We ran r2SCAN+SOC on BaSr2Ca15 [C2/m, #12] (remark: doubtful: it includes the strain energy of another functional's geometry) and found that its SrCa5–BaCa5 mixing energy (C2/m endmembers as reference) is 0.196 meV per atom.